Simulation summary

isolated neutral Ti–Xe atom pair, lowest-lying state found, unrestricted orbitals
functional: scalar-relativistic r²SCAN
net unpaired electron count at an internuclear distance of 0.8 Å: 2
net unpaired electron count at an internuclear distance of 0.9 Å: 2
net unpaired electron count at an internuclear distance of 1 Å: 2
net unpaired electron count at an internuclear distance of 1.1 Å: 4
net unpaired electron count at an internuclear distance of 1.2 Å: 4
net unpaired electron count at an internuclear distance of 1.3 Å: 4

SiF4 on clean Cu2O(111), molecularly adsorbed at 0.81 per nm²
functional: r²SCAN+rVV10
remark: distant slab atoms move, so it may depend on the cell's size; the surface is metastable, as it has a lower form
shortest F_ads–Cu_surf bond distance: 1.94 angstrom
shortest Si_ads–O_surf bond distance: 1.69 angstrom
largest Δd(Si-F) on adsorption: 0.200 angstrom

CF2O adsorbed on the Cu(111) surface
functional: detailed balance with unit sticking on rev-vdW-DF2
remark: this method missed its lab check on binding energies
log10 k_des (s⁻¹) at 200 °C: 13.6
log10 k_des (s⁻¹) at 300 °C: 13.7
log10 k_des (s⁻¹) at 400 °C: 13.7

an isolated pair of neutral As and In atoms, lowest electronic state found, relative to the separate atoms
functional: scalar-relativistic r²SCAN
remark: not checked against measurements
interatomic potential energy U(r) at r = 0.3 Å: 9807.8 eV
interatomic potential energy U(r) at r = 0.35 Å: 6604.2 eV
interatomic potential energy U(r) at r = 0.4 Å: 4667.5 eV
interatomic potential energy U(r) at r = 0.45 Å: 3307.4 eV
interatomic potential energy U(r) at r = 0.5 Å: 2359.8 eV
interatomic potential energy U(r) at r = 0.6 Å: 1302.4 eV

clean Si(001)-2×1, strained by +3.0% in its plane, reaction P (second layer) + Si (top layer) → P (top layer) + Si (second layer) (direct exchange between the top two layers; the two bonded atoms swap places directly, with no adatom or vacancy to help), 2.51 nm² cell
functional: RPBE//r²SCAN+rVV10
remark: not checked against measurements; a bare dimer is flat rather than buckled in some state; its electronic state is in doubt; on this stretched face a flat dimer may be lower
reverse activation energy: 1.73 eV

hydroxylated α-cristobalite SiO2(101) with 4.9 single silanols per nm², reaction O-H* + AlEt3 → O-AlEt2* + C2H6 (first ligand exchange), 1.63 nm² simulation cell
functional: ωB97M-V//r²SCAN+rVV10
remark: not checked against measurements
adsorption energy before reaction, E(adsorbed) − E(separated): -1.34 eV
E(separated products) − E(separated reactants): -2.13 eV
E(separated products, best site found) − E(separated reactants): -2.85 eV
energy of the adsorbed products relative to the separated reactants, before desorption: -2.52 eV
product desorption energy: 0.39 eV

bare (110) face of RuAl, Cl atom (in Cl4W; bonded to W, and to 2 Ru of the surface) of reacted WCl6 (split into Cl4W (on Al and Ru) and 2 × Cl (on Al and Ru)), adsorption density 1.00 nm⁻²
functional: RPBE ΔSCF on r²SCAN+rVV10 geometries
remark: not checked against measurements; other products may be lower
Cl 2p3/2 BE shift (after adding the work function of the surface without adsorbates, reference: Cl attached to W in WCl6 vapor): -2.36 eV

Re segregant at the O-terminated Mo(110)/SiO2(0001) coincidence interface (SiO2 as α-quartz), one solute atom per 1.19 nm², with SiO2 strained -0.9% and -4.3% to fit a 17:6 surface-cell match at 4.7° rotation
functional: DFT (r2SCAN)
remark: not checked against measurements; an idealized interface, with no sites tried inside the SiO2; the partner has distorted; the conductor would break within itself first; the fracture surfaces are metastable; the bare oxygen-rich face may have a lower form
E_seg^FS, solute from a bulk substitutional site in Mo to the Mo fracture surface (negative = binding): -0.12 eV

bare (100) face of TiN, WF6 adsorbed on a full inhibitor layer of bis(dimethylamino)dimethylsilane (bound by SiMe2(NMe2)2 → SiC4H12N* + C2H6N*; 1.1 per nm²), in-plane cell area 1.78 nm², pressure of the gas 10 Pa
functional: transition-state theory on r²SCAN+rVV10
remark: not checked against measurements; with estimated vibrations
log10 of the fractional coverage of physisorbed or chemisorbed intact molecules in equilibrium with the gas at 400 °C, not counting reactions: 0.0

dissociative ionization of gas-phase SiHFClI by electron impact to give SiHFCl⁺ + I + 2e⁻
functional: PBE0-D3(BJ)//ωB97X-D3(BJ)
remark: not checked against measurements
thermochemical threshold Eth(0 K): 11.36 eV

amorphous HfO2 surface with an OH density of 6.7 nm⁻², (cyclopentadienyl)tris(dimethylamido)hafnium adsorbed on a full inhibitor layer of methanethiol (bound by MeSH + OH* → CH3S* + H2O; 3.3 per nm²), 1.19 nm² periodic slab model
functional: transition-state theory on ωB97M-V//r²SCAN+rVV10
remark: not checked against measurements; one patch of a glass that a learned potential made; with estimated vibrations
Ea(molecular desorption, 250 °C) in the Arrhenius rate law: 1.05 eV
decadic logarithm of the molecular desorption rate constant in s⁻¹ at 150 °C: 6.5
decadic logarithm of the molecular desorption rate constant in s⁻¹ at 250 °C: 9.0
decadic logarithm of the molecular desorption rate constant in s⁻¹ at 350 °C: 10.6

H loss from adsorbed N2H4 to give NH2NH* and H* on Mo(110) after preadsorption of 2.3 C5H5 per nm², periodic surface cell of 1.75 square nanometres
functional: harmonic transition-state theory on rev-vdW-DF2
remark: this method missed its lab check on clean surfaces' barriers; the barrier may be too high, as the path starts above the reactants' lowest state; any barrier to entering the layer is left out
log10 γ (reaction probability per gas-phase collision with the surface, no blocking by the layer, 300 °C): 0.0